Calculated properties

1. AlNiRu2SiTi in I4mm, #107: r²SCAN density 7.807 g cm⁻³, nearest-neighbor distance averaged over all atoms 2.538 angstrom, lattice parameter a 4.252 angstrom, c-axis lattice parameter 17.12 angstrom, average distance from Al to its 14 nearest neighbors 2.725 angstrom, average distance from Si to its 14 nearest neighbors 2.728 angstrom
2. manganese nickel silicide Mn2Ni3Si in P6_3/mmc, #194, In_{Si}, 1 in 6: GGA-PBEsol lattice parameter a 4.716 angstrom, c-axis lattice parameter 7.382 angstrom, mean dopant–neighbour distance over the 6 closest atoms 2.476 angstrom, change in average atomic volume 2.510 %
3. In4Al2P5Sb in P1, neutral In vacancy (site 3 of 4), 48-atom cell, from the pure elements: r²SCAN (remark: doubtful) E_f 4.6 eV
4. V4MnMo3 in Im-3m: LDA (VWN) (remark: doubtful: it includes the strain energy of another functional's geometry) energy relative to the composition-weighted average of VMo and VMn in their Pm-3m forms 38.34 meV atom⁻¹
5. Ge14SiSn in R3m, #160, neutral V_{Ge} (site 4 of 14), 48-atom cell: r²SCAN largest atomic spin magnetic moment 0.000 Bohr magnetons
6. WSi4C5 in R3m, P substituting for Si (site 4 of 4), 1 in 16: r²SCAN (remark: doubtful: the cells may differ in a second way, such as a distortion that only some of them made, so their differences needn't come from the stated change) substitution energy 0.7 eV
7. sodium thorium phosphide Na2ThP2 in P-3m1, #164, (10-11) slab, 10.1 Å film: HSEsol electron affinity 2.0 eV
8. cesium vanadium fluoride Cs2VF4 in I4/mmm, #139: GGA-PBEsol (remark: not the ground state) mean atomic volume 19 Å³/atom
9. nickel zirconium germanide Ni2Zr2Ge3 in P2_1/m, #11, Au_{Ni}, 1 in 8: r²SCAN density of states within about 0.4 eV of the Fermi energy 0.445 states/eV per atom
10. TiWPt2Si4 in P4/mmm, V substituting for Ti, 1 in 4: HSE density of states within about 0.4 eV of the Fermi energy 0.328 states/eV per atom, spin polarization P close to the Fermi level -2.00 %, net spin magnetization integrated over the cell 2.804 Bohr magnetons, largest atomic spin magnetic moment 2.162 Bohr magnetons
11. Ba-Sr-Ca compound Ba4SrCa3 in P4/mmm, #123, Na_{Sr}, 1 in 4: GGA-PBEsol substitution energy 0.1 eV
12. Y-Lu-Sc-Pd compound YLu2Sc3Pd6 in Immm, #71: GGA-PBEsol density of states within about 0.4 eV of the Fermi energy 0.661 states/eV per atom
13. Sc-Pt-Ga compound Sc4Pt3Ga in R-3m, #166, (11-20) slab, 9.3 Å film: HSE density of states within about 0.2 eV of the Fermi energy 0.523 states/eV per atom
14. (010)-oriented AsNbPTa surface in Cm, #8, 5.1 Å film: r²SCAN work function 4.6 eV
15. (100)-oriented As2Mn3O2Sr2 surface in I4/mmm, #139, 7.8 Å film: vdW-DF density of states within about 0.2 eV of the Fermi energy 0.586 states/eV per atom, spin polarization P close to the Fermi level -49.87 %, largest atomic spin magnetic moment 4.339 Bohr magnetons
16. As2Cd2GeP2Sn in C2, #5: GGA-PBEsol speed of sound (shear waves, polycrystal) 2.369 km s⁻¹, θD from the mean sound velocity 269.6 K
17. Cd4Hg2Se5Te in Cm, #8: Stillinger-Weber (force field) Hill-averaged shear modulus GH 24.85 GPa, VRH-averaged elastic modulus E 64.09 GPa, maximum zone-centre vibrational frequency of the computational cell 249.8 cm-1, νH 0.289, aggregate compressional wave velocity VP 3.561 km s⁻¹, speed of sound (shear waves, polycrystal) 1.938 km s⁻¹
18. Pt-Cu-Al compound PtCuAl6 in Pmmm, #47: GGA-PBEsol heat of formation -0.3 eV atom⁻¹
19. zinc carbodiimide (ZnCN2) in C2, #5, Ge_{N}, 1 in 16: r2SCAN+rVV10 net spin magnetization integrated over the cell 1 Bohr magnetons, largest atomic spin magnetic moment 0.112 Bohr magnetons
20. HISeZr in R3m, #160, atomically thin sheet, 3 layers: r2SCAN+D3(BJ) thickness d from the bottommost to the topmost atom 18.17 angstrom, average spacing between neighboring layers 7.175 angstrom
21. B2C2Sr in I4/mcm, #140: LDA conduction-band effective mass 0.95 m₀
22. BaMg2As2 in I4/mmm, (100) surface, 12.9 Å film: LDA ionisation energy 4.0 eV
23. Mn2Cr3AlSe8 in R-3m, I substituting for Se (next to 3 Cr and 1 Mn), 1 in 16: PBEsol+DMFT largest local d moment surviving at long times in the paramagnet 4.794 Bohr magnetons, maximum equal-time d-shell moment 4.817 Bohr magnetons
24. Ag-Zn compound Ag4Zn3 in I4/mmm, #139, neutral Ag_{Zn} (next to 4 Ag and 8 Zn), 35-atom cell: r²SCAN mean radial shift ⟨Δr⟩ of the defect's first neighbours (negative if inward) 0.034 angstrom, largest atomic shift in the host crystal 0.091 angstrom
25. Ru-Pt-Ga compound Ru3PtGa4 in R-3m, #166: r²SCAN mean atomic volume 14 Å³/atom
26. F5Fr2OV in I4mm, #107, N_{O}, 1 in 4: r²SCAN (remark: doubtful: the run may have ended in a false, metastable or unconverged electronic or spin state) largest atomic spin magnetic moment 0.779 Bohr magnetons
27. (110)-oriented Ge2SiSn surface in Imm2, #44, 11.8 Å film, hydrogen-capped: HSE ionisation energy 4.8 eV
28. calcium iron cobalt carbide CaFeCoC2 in I-4m2, #119, Cd_{Ca}, 1 in 5: WC (remark: doubtful: it includes the strain energy of another functional's geometry) substitution energy 3.1 eV
29. Ba-In-Bi compound Ba3In2Bi4 in C2/m, #12: r²SCAN shortest nearest-neighbor distance 2.975 angstrom
30. chalcopyrite AgInSe2 in I-42d, (110) surface, 8.6 Å film: WC electron affinity 4.6 eV
31. Mg-Ni-Cu compound MgNi2Cu3 in R-3m, #166: EAM (force field) (remark: doubtful: it relaxed to a cell whose proportions differ from the given one's by over 8%) Hill-averaged shear modulus GH 26.34 GPa, VRH-averaged elastic modulus E 73.63 GPa, c11 167.7 GPa, c12 106.5 GPa, c13 104.2 GPa, c33 127.8 GPa
32. InGaAlAs3 in P3m1, (11-20) surface, 8.2 Å film: r²SCAN theoretical bandgap energy 1.4 eV